First-principles data

initial complex of HfH$_2$I$_2$ with SiH$_4$ on the gas-phase ligand-exchange pathway to HfH$_3$I + SiH$_3$I, S = 0
functional: ωB97X-D3(BJ)
Si–I distance (bond formed in the reaction): 4.77 Å
Mayer bond order (MBO) of the Si–I bond created during the reaction: 0.00